{"compound": "initially clean Ni(110) after adsorption of 17.7 H atoms per nm²", "system": "cell area 0.68 nm²", "method": "r2SCAN+rVV10", "remark": "from a provisional projection; its electronic state is in doubt", "ICOHP(H-Ni), mean for added H bonded to 3 Ni [eV]": -1.58, "avg. H-Ni bond order from ICOBI, added H on 3 Ni": 0.22}